Calculations on a (111) slab of Al2Y6C [Fm-3m, #225] (film thickness 5.5 Å) with DFT-r2SCAN yield a surface formation energy of 1.1 J/m^2.

Calculations on a (10-10) slab of Ag6La2Ca [P6/mmm, #191] (film thickness 7.1 Å) with PET-OMat-S (machine-learned potential) yield a surface formation energy of 0.8 J/m^2.

With DFT-PBEsol, we obtain for a (111) slab of Co6Ti2B [Fm-3m, #225] (film thickness 16.7 Å) a surface formation energy of 3.0 J/m^2.

With DFT-HSE06, we obtain for a (010) slab of Zr5ScN6 [C2/m, #12] (film thickness 4.8 Å) (remark: doubtful: it includes the strain energy of another functional's geometry) a surface formation energy of 3.2 J/m^2.

Calculations on a (100) slab of ZnHg2S3 [Cmc21, #36] (film thickness 6.0 Å) with DFT-r2SCAN yield a surface formation energy of 0.3 J/m^2.

Calculations on the (110) surface of ZrTa2Nb3 [P4/mmm] (7.0 Å film) with HSEsol (remark: doubtful: it includes the strain energy of another functional's geometry) yield a surface formation energy of 2.3 J/m^2.

With MACE-MPA-0 (machine-learned potential), we obtain for the (10-11) surface of Fe4Co3 [R-3m] (10.1 Å film) a surface formation energy of 2.8 J/m^2.

With PET-OMat-S (machine-learned potential), we obtain for the (110) surface of CoPt3Cu2 [Pmm2] (8.7 Å film) a surface formation energy of 1.5 J/m^2.

Calculations on the (11-20) surface of KBiS2 [P-3m1] (8.1 Å film) with PBEsol+D3(BJ) (remark: doubtful: it includes the strain energy of another functional's geometry) yield a surface formation energy of 0.7 J/m^2.

Calculations on a (001) slab of Al4NiY2Si2 [I4/mmm, #139] (film thickness 9.5 Å) with DFT-PBEsol yield a surface formation energy of 1.3 J/m^2.

With DFT-HSE06, we obtain for a (110) slab of RhNb3 [Fm-3m, #225] (film thickness 4.5 Å) (remark: doubtful: it includes the strain energy of another functional's geometry) a surface formation energy of 2.3 J/m^2.

Calculations on a (100) slab of CrCoAs2 [Pmn21, #31] (film thickness 3.5 Å) with SevenNet-0 (machine-learned potential) yield a surface formation energy of 0.8 J/m^2.

Calculations on a (10-10) slab of AgAu2RhSc4 [R-3m, #166] (film thickness 5.4 Å) with DFT-PBEsol yield a surface formation energy of 1.4 J/m^2.

With DFT-r2SCAN, we obtain for a (010) slab of ordered Sc0.5Ga0.5N [C2/m, #12] (film thickness 7.7 Å) (remark: doubtful: the cell's symmetry or starting geometry may have kept it from a lower structure) a surface formation energy of 2.6 J/m^2.

Calculations on the (11-20) surface of AgCu3Al2 [P3m1] (6.9 Å film) with PET-OMAD-S (machine-learned potential) yield a surface formation energy of 1.4 J/m^2.

Calculations on a (001) slab of CoPTe [P213, #198] (film thickness 5.8 Å) with WC (remark: doubtful: it includes the strain energy of another functional's geometry) yield a surface formation energy of 0.9 J/m^2.

Calculations on a (100) slab of ZnLaPO [P4/nmm, #129] (film thickness 10.0 Å) with MACE-MPA-0 (machine-learned potential) yield a surface formation energy of 0.9 J/m^2.

Calculations on a (11-20) slab of RbBrF2 [R-3m, #166] (film thickness 6.8 Å) with DFT-r2SCAN yield a surface formation energy of 0.2 J/m^2.

Calculations on a (100) slab of Hg2Cd3S3Se2 [C2, #5] (film thickness 4.7 Å) with DFT-r2SCAN yield a surface formation energy of 0.4 J/m^2.

Calculations on a (10-10) slab of RhAgRb2Cl6 [P-3m1, #164] (film thickness 12.0 Å) with DFT-HSE06 yield a surface formation energy of 0.1 J/m^2.

Calculations on a (110) slab of half-Heusler PbPtHf [F-43m, #216] (film thickness 6.8 Å) with r2SCAN+SOC (remark: doubtful: it includes the strain energy of another functional's geometry) yield a surface formation energy of 1.6 J/m^2.

With DFT-PBEsol, we obtain for a (11-20) slab of Pd3Pt [P-6m2, #187] (film thickness 6.8 Å) a surface formation energy of 2.0 J/m^2.

With DFT-HSE06, we obtain for a (11-20) slab of NiRuTa2Si2 [R3m, #160] (film thickness 10.2 Å) (remark: doubtful: it includes the strain energy of another functional's geometry) a surface formation energy of 2.7 J/m^2.

With DFT-PBEsol, we obtain for the (11-20) surface of Co2PdNi5 [R3m] (3.8 Å film) a surface formation energy of 2.5 J/m^2.